First-principles data

r2SCAN gives a Ga atom (bonded to 4 O; 3.81 Å from the defect) at an O vacancy holding two H (charge 0; as two H on metals; the missing O was bonded to 3 Ga; nearest metals Ga at 1.9 Å, Ga at 2.0 Å, Ga at 2.1 Å, Ga at 3.7 Å and Ga at 3.9 Å) in amorphous In-Ga oxide (In:Ga = 1:5) (remark: such values missed their lab check; a learned potential made the glass) a quadrupole coupling C_Q of ⁷¹Ga of -14.5 MHz and a field-gradient asymmetry η of 0.44.
r2SCAN gives a Ga atom (bonded to 4 O; 3.43 Å from the defect) at an O vacancy holding two H (charge +2; as one H on metal and a hydroxyl; the missing O was bonded to 3 Ga; nearest metals Ga at 1.8 Å, Ga at 1.8 Å, Ga at 2.5 Å, Ga at 3.3 Å and Ga at 3.4 Å) in amorphous Ga-Zn mixed oxide with a molar Ga-to-Zn ratio of 5:1 (remark: such values missed their lab check; a learned potential made the glass; the sign means little, as η is near 1) a quadrupole coupling C_Q of ⁷¹Ga of 16.6 MHz and a field-gradient asymmetry η of 0.97.